With HSE06@PBE, we obtain for InGaO3(0001) surface (space group R-3, No. 148) (9.4 Å thick film) a calculated direct band gap of 3.483 eV. In experiments on bulk InGaO3 (β-Ga2O3 type, C2/m), the band gap is 3.3 eV (approximate).
With LDA, we obtain for a sheet of In2SeS (space group R3m, No. 160) (1-layer slab) a calculated direct band gap of 1.713 eV.
With HSE06, we obtain for a sheet of PtS2 (space group P-3m1) (2 layers) a calculated direct band gap of 1.924 eV.
With PBEsol, we obtain for half-Heusler TiNiSi(1 1 0) surface (7.8 Å thick film) (remark: doubtful: the gap is so narrow that the bands may be crossed or inverted) a calculated direct band gap of 0.174 eV.